Q: What does r2SCAN+rVV10 give for the reaction Si-N + NH3 → Si-NH2 + H-N of one molecule with one Si-N bond in hydrogenated amorphous silicon carbonitride (SiCN:H) with 39% H (modelled as Si36N22C28H54) (at one 1.72 Å bond picked as typical, with the attacked Si bonded to 2 N and 2 C, and the leaving N to 3 Si at angles of 113° and 121° to the bond, at the transition state) (remark: the glass is a bond-switching model; the attacked bond doesn't fully break; a higher saddle may lie on the way)?
A: The imaginary wavenumber with the rest of the glass held still is 908 cm-1, the distance from the attacked Si to the leaving N is 1.88 Å, the distance from the attacked Si to the molecule's N is 1.98 Å, the distance from the molecule's N to the transferred H is 1.47 Å and the distance from the leaving N to the transferred H is 1.18 Å.

Task: estimate the r2SCAN+rVV10 result for the reaction Si-CH3 + CH3OH → Si-OCH3 + CH4 of one molecule with one Si-CH3 bond in Si₂₇C₁₈O₄₅H₅₄ model of organosilicate glass (SiCOH) with a methyl-to-silicon ratio of 2:3 (at one 1.83 Å bond picked as typical, with the attacked Si bonded to 3 O and 1 C, and the leaving C to 3 H and 1 Si at angles of 108°, 111° and 113° to the bond, at the transition state) (remark: the glass is a bond-switching model).
Answer: imaginary wavenumber with the rest of the glass held still 1079 cm-1, distance from the attacked Si to the leaving C 2.12 Å, distance from the attacked Si to the molecule's O 1.81 Å, distance from the molecule's O to the transferred H 1.26 Å and distance from the leaving C to the transferred H 1.33 Å

Task: estimate the r2SCAN+rVV10 result for the reaction Si-H + H2 → Si-H + H2 of one molecule with one Si-H bond in amorphous hydrogenated silicon with 10 at.% hydrogen content (simulated as H₁₂Si₁₀₈) (at one 1.5 Å bond picked as typical, with the attacked Si bonded to H at 1.50, Si at 2.33, Si at 2.35 and Si at 2.48 Å, and the leaving H to 1 Si, at the transition state) (remark: a learned potential made the glass; other bonds change too).
Answer: imaginary wavenumber with the rest of the glass held still 1421 cm-1, distance from the attacked Si to the leaving H 1.74 Å, distance from the attacked Si to the molecule's attacking H 1.77 Å, distance from the molecule's attacking H to the transferred H 1.21 Å and distance from the leaving H to the transferred H 0.95 Å

Task: estimate the r2SCAN+rVV10 result for the reaction Si-C + HF → Si-F + H-C of one molecule with one Si-C bond in amorphous Si₄₆N₃₂C₂₆H₂₈ (SiCN:H, [H] = 21 at.%) (at one 1.91 Å bond picked for a low product, with the attacked Si bonded to 2 N and 2 C, and the leaving C to 1 H and 3 Si at angles of 84°, 114° and 122° to the bond, at the transition state) (remark: the glass is a bond-switching model).
Answer: imaginary wavenumber with the rest of the glass held still 483 cm-1, distance from the attacked Si to the leaving C 2.13 Å, distance from the attacked Si to the molecule's F 2.20 Å, distance from the molecule's F to the transferred H 1.14 Å and distance from the leaving C to the transferred H 1.36 Å

Q: What does r2SCAN+rVV10 give for the reaction Si-O + HF → Si-F + H-O of one molecule with one Si-O bond in SiO₂ with an amorphous structure (at one 1.63 Å bond picked as typical, with the attacked Si bonded to 4 O, and the leaving O to 2 Si at an angle of 126° to the bond, at the transition state) (remark: a learned potential made the glass; the highest of 2 saddles)?
A: The imaginary wavenumber with the rest of the glass held still is 390 cm-1, the distance from the attacked Si to the leaving O is 1.79 Å, the distance from the attacked Si to the molecule's F is 1.90 Å, the distance from the molecule's F to the transferred H is 1.29 Å and the distance from the leaving O to the transferred H is 1.10 Å.

Q: What does r2SCAN+rVV10 give for the reaction B-O + HCl → B-Cl + H-O of one molecule with one B-O bond in borophosphosilicate glass (Si₂₈B₆P₄O₇₅, B:P:Si = 3:2:14) (at one 1.35 Å bond picked as typical, with the attacked B bonded to 3 O, and the leaving O to 1 B and 1 Si at an angle of 142° to the bond, at the transition state) (remark: the glass is a bond-switching model; the highest of 2 saddles)?
A: The imaginary wavenumber with the rest of the glass held still is 462 cm-1, the distance from the attacked B to the leaving O is 1.54 Å, the distance from the attacked B to the molecule's Cl is 2.30 Å, the distance from the molecule's Cl to the transferred H is 1.73 Å and the distance from the leaving O to the transferred H is 1.08 Å.

Q: What does r2SCAN+rVV10 give for the reaction Si-H + HF → Si-F + H2 of one molecule with one Si-H bond in amorphous SiN:H containing 20 at.% hydrogen (modeled as Si₄₄N₆₂H₂₆) (at one 1.48 Å bond picked for a low transition state, with the attacked Si bonded to H at 1.48, N at 1.71, N at 1.76 and N at 1.79 Å, and the leaving H to 1 Si, at the transition state) (remark: the glass is a bond-switching model; other bonds change too; the highest of 2 saddles; a higher saddle may lie on the way)?
A: The imaginary wavenumber with the rest of the glass held still is 186 cm-1, the distance from the attacked Si to the leaving H is 1.98 Å, the distance from the attacked Si to the molecule's F is 3.62 Å, the distance from the molecule's F to the transferred H is 1.59 Å and the distance from the leaving H to the transferred H is 0.80 Å.

Task: estimate the r2SCAN+rVV10 result for the reaction Si-CH3 + H2O → Si-OH + CH4 of one molecule with one Si-CH3 bond in OSG (SiCOH) with one methyl group per three Si atoms (modeled as Si₃₀C₁₀O₅₅H₃₀) (at one 1.83 Å bond picked for a low product, with the attacked Si bonded to 3 O and 1 C, and the leaving C to 3 H and 1 Si at angles of 109°, 112° and 113° to the bond, at the transition state) (remark: the glass is a bond-switching model).
Answer: imaginary wavenumber with the rest of the glass held still 1173 cm-1, distance from the attacked Si to the leaving C 2.19 Å, distance from the attacked Si to the molecule's O 1.81 Å, distance from the molecule's O to the transferred H 1.24 Å and distance from the leaving C to the transferred H 1.36 Å